Simulation summary

1. Sb at the Σ13 (431)[-111] symmetric tilt grain boundary in bcc Mo, solute concentration at the boundary of 1 atom/1.01 nm²: PBEsol (remark: the same calculation in r2SCAN missed its lab check) solute binding energy at the most stable site relative to a substitutional site in bulk Mo, negative if bound -0.78 eV
2. Mn at the coincidence interface of Mo(110) with N-terminated TiN(111), substituting on the most open Mo site, one solute atom per 0.98 nm², matched at 14:13 surface cells, rotated by 0.8°, TiN strained by 0.2% and -2.7%: r2SCAN (remark: not checked against measurements; an idealized interface, with no sites tried inside the TiN) dopant or impurity segregation energy, bulk Mo substitutional site as zero (negative if trapped) -0.10 eV